Calculated properties

Calculations on a supported Cu2 cluster on low-cristobalite SiO$_{2}$(101) covered with OSiMe3 at 2.4 groups/nm² and OH at 2.4 groups/nm² (lowest-energy isomer identified, without surface reaction) with DFT (PBEsol) (remark: the same calculation in r2SCAN+rVV10 missed its lab check; an atom lies within the surface; may include a change of the surface itself) yield an energy gain per atom on clustering of isolated adatoms (positive if clustering is favorable) of 1.41 eV and an adatom detachment energy (one atom, final state an isolated adatom) of 2.82 eV.
Calculations on cluster of 3 Ta atoms on freestanding single-layer MoS$_{2}$ with one S vacancy per 16 top-layer S sites (lowest-energy isomer identified, without surface reaction) with r²SCAN+rVV10 (remark: this method missed its lab check; each separated part has a vacancy of its own; rests on an intact structure that is metastable against reacting with the surface; the flat form isn't level) yield an energy gain per atom on clustering of isolated adatoms (positive if clustering is favorable) of -0.48 eV and an adatom detachment energy (one atom, final state an isolated adatom) of -0.42 eV.
Calculations on a 3-atom Ru cluster on Si0.5Ge0.5(100)-(2×1), with one H on each dimer atom (lowest form found, including any reaction with the surface) with r²SCAN+rVV10 (remark: this method missed its lab check; an atom lies within the surface; may include a change of the surface itself; it reacts with the surface, and a lower structure may well be missing) yield an energy gain per atom on clustering of isolated adatoms (positive if clustering is favorable) of 0.97 eV.
Calculations on molybdenum cluster containing 4 atoms, supported on rhodium(111) (lowest-energy isomer identified, without surface reaction) with DFT (PBEsol) (remark: the same calculation in r2SCAN+rVV10 missed its lab check; rests on an intact structure that is metastable against reacting with the surface) yield an energy gain per atom on clustering of isolated adatoms (positive if clustering is favorable) of 0.41 eV, an adatom detachment energy (one atom, final state an isolated adatom) of 0.57 eV, an E$_{f}$/atom, referenced to the bulk metal of 1.04 eV, an energy released per atom on forming the adsorbed cluster from free gas-phase atoms (positive if exothermic) of 6.08 eV and a fragmentation energy into adsorbed clusters of 2 and 2 atoms of 1.60 eV.
With rev-vdW-DF2, we obtain for Ir_2 adsorbed on pristine β-Si$_{3}$N$_{4}$(0001) (lowest-energy isomer identified, without surface reaction) (remark: the same calculation in r2SCAN+rVV10 missed its lab check; the surface is metastable, as it has a lower form) an energy gain per atom on clustering of isolated adatoms (positive if clustering is favorable) of 0.40 eV, an adatom detachment energy (one atom, final state an isolated adatom) of 0.80 eV, an E$_{f}$/atom, referenced to the bulk metal of 1.09 eV and an energy released per atom on forming the adsorbed cluster from free gas-phase atoms (positive if exothermic) of 6.62 eV.
Calculations on Co_3 cluster on bare TaN(100) with a distorted cubic structure of the substrate (lowest-energy isomer identified, without surface reaction) with r²SCAN+rVV10 (remark: this method missed its lab check; the slab's magnetism may be an artefact; a soft, vacancy-free slab, unlike the real crystal) yield an energy gain per atom on clustering of isolated adatoms (positive if clustering is favorable) of 0.62 eV, an adatom detachment energy (one atom, final state an isolated adatom) of 0.91 eV and an energy released per atom on forming the adsorbed cluster from free gas-phase atoms (positive if exothermic) of 3.50 eV.
With r²SCAN+rVV10, we obtain for a cluster of 6 Ta atoms on the bare TaC(100) surface (lowest-energy isomer identified, without surface reaction) (remark: this method missed its lab check; a larger cell may hold a lower, longer shape; the program warned about an electronic state) an energy gain per atom on clustering of isolated adatoms (positive if clustering is favorable) of 1.86 eV, an adatom detachment energy (one atom, final state an isolated adatom) of 2.77 eV, an E$_{f}$/atom, referenced to the bulk metal of 1.22 eV, an energy released per atom on forming the adsorbed cluster from free gas-phase atoms (positive if exothermic) of 7.09 eV and a fragmentation energy into adsorbed clusters of 4 and 2 atoms of 2.34 eV.
Calculations on a 2-atom Co cluster on TiN(111), with a full layer of F in the places of the next N (lowest form found, unreacted with the surface) with RPBE (remark: the same calculation in r2SCAN+rVV10 missed its lab check; rests on an intact structure that is metastable against reacting with the surface; a cluster changed between flat and heaped in this method; an idealized termination) yield an energy gain per atom on clustering of isolated adatoms (positive if clustering is favorable) of 0.51 eV, an adatom detachment energy (one atom, final state an isolated adatom) of 1.02 eV, an E$_{f}$/atom, referenced to the bulk metal of 3.08 eV and an energy released per atom on forming the adsorbed cluster from free gas-phase atoms (positive if exothermic) of 1.27 eV.
With DFT (PBEsol), we obtain for a cluster of 3 Ir atoms on the bare RuAl(110) surface (lowest-energy isomer identified, without surface reaction) (remark: the same calculation in r2SCAN+rVV10 missed its lab check) an energy gain per atom on clustering of isolated adatoms (positive if clustering is favorable) of 0.46 eV, an adatom detachment energy (one atom, final state an isolated adatom) of 0.61 eV, an E$_{f}$/atom, referenced to the bulk metal of 1.03 eV and an energy released per atom on forming the adsorbed cluster from free gas-phase atoms (positive if exothermic) of 7.35 eV.
With HSE06+D3(BJ)//r²SCAN+rVV10, we obtain for a 2-atom Rh cluster on hydroxylated α-Al$_{2}$O$_{3}$(0001), with 15.3 bridging OH per nm² (lowest-energy isomer identified, without surface reaction) (remark: the same calculation in r2SCAN+rVV10 missed its lab check) an energy gain per atom on clustering of isolated adatoms (positive if clustering is favorable) of 0.63 eV, an adatom detachment energy (one atom, final state an isolated adatom) of 1.25 eV and an energy released per atom on forming the adsorbed cluster from free gas-phase atoms (positive if exothermic) of 1.68 eV.
Calculations on a cluster of 4 Cu atoms on the bare RuO$_{2}$(110) surface (lowest-energy isomer identified, without surface reaction) with r²SCAN+rVV10 (remark: this method missed its lab check; the slab's magnetism may be an artefact) yield an energy gain per atom on clustering of isolated adatoms (positive if clustering is favorable) of 0.95 eV, an adatom detachment energy (one atom, final state an isolated adatom) of 1.46 eV, an E$_{f}$/atom, referenced to the bulk metal of 0.73 eV, an energy released per atom on forming the adsorbed cluster from free gas-phase atoms (positive if exothermic) of 3.41 eV and a fragmentation energy into adsorbed clusters of 2 and 2 atoms of 0.77 eV.
With r²SCAN+rVV10, we obtain for a cluster of 3 Ti atoms on the bare GaAs(110) surface (most stable structure found, including reactions with the surface) (remark: this method missed its lab check; an atom lies within the surface; it reacts with the surface, and a lower structure may well be missing) an energy gain per atom on clustering of isolated adatoms (positive if clustering is favorable) of 0.74 eV, an E$_{f}$/atom, referenced to the bulk metal of 0.44 eV and an energy released per atom on forming the adsorbed cluster from free gas-phase atoms (positive if exothermic) of 4.43 eV.
With RPBE, we obtain for Ir_6 adsorbed on pristine β-Mo$_{2}$N(001) (lowest-energy isomer identified, without surface reaction) (remark: the same calculation in r2SCAN+rVV10 missed its lab check; rests on an intact structure that is metastable against reacting with the surface; the flat form isn't level) an energy gain per atom on clustering of isolated adatoms (positive if clustering is favorable) of 0.12 eV, an adatom detachment energy (one atom, final state an isolated adatom) of 0.71 eV, an E$_{f}$/atom, referenced to the bulk metal of 0.74 eV, an energy released per atom on forming the adsorbed cluster from free gas-phase atoms (positive if exothermic) of 5.79 eV, a fragmentation energy into adsorbed clusters of 4 and 2 atoms of 2.02 eV and a fragmentation energy into adsorbed clusters of 3 and 3 atoms of 1.36 eV.
Calculations on a 5-atom titanium nucleus on the graphene surface (lowest-energy isomer identified, without surface reaction) with rev-vdW-DF2 (remark: the same calculation in r2SCAN+rVV10 missed its lab check) yield an energy gain per atom on clustering of isolated adatoms (positive if clustering is favorable) of 1.66 eV, an adatom detachment energy (one atom, final state an isolated adatom) of 2.09 eV, an E$_{f}$/atom, referenced to the bulk metal of 1.94 eV, an energy released per atom on forming the adsorbed cluster from free gas-phase atoms (positive if exothermic) of 3.44 eV and a fragmentation energy into adsorbed clusters of 3 and 2 atoms of 2.32 eV.
Calculations on a 4-atom Cu cluster on Ge(100)-(2×1), with one H on each dimer atom (lowest form found, unreacted with the surface) with DFT (PBEsol) (remark: the same calculation in r2SCAN+rVV10 missed its lab check; an atom lies within the surface; may include a change of the surface itself; includes the cost of raising sunken adatoms to the surface; rests on an intact structure that is metastable against reacting with the surface; the flat form isn't level) yield an energy gain per atom on clustering of isolated adatoms (positive if clustering is favorable) of 0.55 eV and an adatom detachment energy (one atom, final state an isolated adatom) of 0.90 eV.
With DFT (PBEsol), we obtain for a 3-atom tungsten cluster supported on monolayer SnS$_{2}$ in the 1T phase (most stable structure found, including reactions with the surface) (remark: the same calculation in r2SCAN+rVV10 missed its lab check; it reacts with the surface, and a lower structure may well be missing) an energy gain per atom on clustering of isolated adatoms (positive if clustering is favorable) of 0.73 eV, an E$_{f}$/atom, referenced to the bulk metal of 0.83 eV and an energy released per atom on forming the adsorbed cluster from free gas-phase atoms (positive if exothermic) of 8.31 eV.
Calculations on Rh_2/TiO$_{2}$(110) (rutile, clean surface) (lowest-energy isomer identified, without surface reaction) with r²SCAN+rVV10 (remark: this method missed its lab check; depends on the slab's thickness) yield an energy gain per atom on clustering of isolated adatoms (positive if clustering is favorable) of 0.63 eV, an adatom detachment energy (one atom, final state an isolated adatom) of 1.27 eV, an E$_{f}$/atom, referenced to the bulk metal of 2.51 eV and an energy released per atom on forming the adsorbed cluster from free gas-phase atoms (positive if exothermic) of 3.28 eV.
With r²SCAN+rVV10, we obtain for a 4-atom Ru cluster on bare TiC(100) (lowest form found, unreacted with the surface) (remark: this method missed its lab check; a much lower form may have been missed) an energy gain per atom on clustering of isolated adatoms (positive if clustering is favorable) of 0.96 eV, an E$_{f}$/atom, referenced to the bulk metal of 1.42 eV, an energy released per atom on forming the adsorbed cluster from free gas-phase atoms (positive if exothermic) of 5.26 eV and a fragmentation energy into adsorbed clusters of 2 and 2 atoms of 2.28 eV.
Calculations on palladium cluster containing 3 atoms, supported on ruthenium(0001) (lowest-energy isomer identified, without surface reaction) with r²SCAN+rVV10 (remark: this method missed its lab check) yield an energy gain per atom on clustering of isolated adatoms (positive if clustering is favorable) of 0.22 eV, an adatom detachment energy (one atom, final state an isolated adatom) of 0.42 eV and an energy released per atom on forming the adsorbed cluster from free gas-phase atoms (positive if exothermic) of 4.32 eV.
With RPBE, we obtain for a cluster of 3 Ir atoms on the bare IrO$_{2}$(110) surface (lowest-energy isomer identified, without surface reaction) (remark: the same calculation in r2SCAN+rVV10 missed its lab check; may include a change of the surface itself; the thin slab distorts) an energy gain per atom on clustering of isolated adatoms (positive if clustering is favorable) of 1.14 eV and an adatom detachment energy (one atom, final state an isolated adatom) of 1.48 eV.
With r²SCAN+rVV10, we obtain for a 2-atom Sn cluster on bare MgO(100) (lowest form found, unreacted with the surface) (remark: this method missed its lab check) an energy gain per atom on clustering of isolated adatoms (positive if clustering is favorable) of 0.83 eV, an adatom detachment energy (one atom, final state an isolated adatom) of 1.65 eV and an energy released per atom on forming the adsorbed cluster from free gas-phase atoms (positive if exothermic) of 2.34 eV.
With r²SCAN+rVV10, we obtain for In_4 cluster on Si(111):H with each top-layer Si atom bonded to one H (lowest-energy isomer identified, without surface reaction) (remark: this method missed its lab check; a larger cell may hold a lower, longer shape; rests on an intact structure that is metastable against reacting with the surface) an energy gain per atom on clustering of isolated adatoms (positive if clustering is favorable) of 0.74 eV, an adatom detachment energy (one atom, final state an isolated adatom) of 1.51 eV, an energy released per atom on forming the adsorbed cluster from free gas-phase atoms (positive if exothermic) of 1.50 eV and a fragmentation energy into adsorbed clusters of 2 and 2 atoms of 1.85 eV.
Calculations on a cluster of 2 Cu atoms on a 1L h-BN sheet (lowest-energy isomer identified, without surface reaction) with rev-vdW-DF2 (remark: the same calculation in r2SCAN+rVV10 missed its lab check) yield an energy gain per atom on clustering of isolated adatoms (positive if clustering is favorable) of 1.15 eV, an adatom detachment energy (one atom, final state an isolated adatom) of 2.31 eV, an E$_{f}$/atom, referenced to the bulk metal of 2.09 eV and an energy released per atom on forming the adsorbed cluster from free gas-phase atoms (positive if exothermic) of 1.51 eV.
Calculations on copper cluster (n = 2) on a bare alpha-phase MoO$_{3}$(010) substrate (lowest-energy isomer identified, without surface reaction) with HSE06+D3(BJ)//r²SCAN+rVV10 (remark: the same calculation in r2SCAN+rVV10 missed its lab check; may include a change of the surface itself; the program warned about an electronic state) yield an energy gain per atom on clustering of isolated adatoms (positive if clustering is favorable) of 0.07 eV, an adatom detachment energy (one atom, final state an isolated adatom) of 0.13 eV and an energy released per atom on forming the adsorbed cluster from free gas-phase atoms (positive if exothermic) of 2.36 eV.